DFT results

## ZnScS2 in R-3m
r²SCAN results
remark: without LO-TO splitting
highest Γ-point phonon frequency: 309 cm-1

## ordered GaAs0.5Sb0.5 in Pmm2
LAK results
remark: doubtful: it includes the strain energy of another functional's geometry
formation energy from the elements: -0.34 eV atom⁻¹

## ordered In0.25Al0.75Sb0.75As0.25 in R3m
GGA-PBEsol results
polycrystalline shear modulus in the Voigt-Reuss-Hill approximation: 26.58 GPa
E_Hill: 68.35 GPa
elastic stiffness constant C11: 91.36 GPa
elastic stiffness constant C12: 36.79 GPa
elastic stiffness constant C13: 29.71 GPa
elastic stiffness constant C33: 103.6 GPa

## TaNSe in C2/m
GGA-PBEsol results
remark: without LO-TO splitting
highest Γ-point phonon frequency: 832 cm-1

## SrNiSi in P4/nmm, -0.5% biaxial strain in the (001) plane
GGA-PBEsol results
remark: without LO-TO splitting
highest Γ-point phonon frequency: 363 cm-1

## PbSnSeS in Pmm2
SevenNet-l3i5 (machine-learned potential) results
V/N: 27.9 Å³/atom

## SrCu4P2 in R-3m
r²SCAN results
V/N: 15.6 Å³/atom

## MoCuAl4 in P4/mmm
HSE results
remark: doubtful: it includes the strain energy of another functional's geometry
formation energy from the elements: 0.10 eV atom⁻¹

## tetragonal YNbO4 in I41/a, -0.75% uniaxial strain along [001]
MACE-MPA-0 (machine-learned potential) results
strain energy per atom: 0.370 meV/atom
σ (uniaxial, tension positive): -1.220 GPa

## Ga5N3As2 in R3m
vdW-DF-cx results
V/N: 16.0 Å³/atom

## Hf3VN in Pm-3m
rSCAN results
computed band gap: 0.00 eV

## Sc3CoNiPt in I4/mmm
PBEsol+DMFT results
largest paramagnetic-state d-shell local moment at long times: 0.347 μB
largest instantaneous d-shell moment m_inst: 1.443 μB
QP mass enhancement: 1.345

## Nb6TiPt in Pm-3
PET-OMat-S (machine-learned potential) results
compression modulus: 165 GPa

## Zr2InAs in R3m
PET-OMAD-S (machine-learned potential) results
V/N: 21.8 Å³/atom

## In2AlNAs2 in P3m1
mBEEF results
remark: doubtful: it includes the strain energy of another functional's geometry
formation energy from the elements: -0.16 eV atom⁻¹

## CaPbF6 in Fm-3m, at 4 GPa
SevenNet-l3i5 (machine-learned potential) results
V/N: 19.3 Å³/atom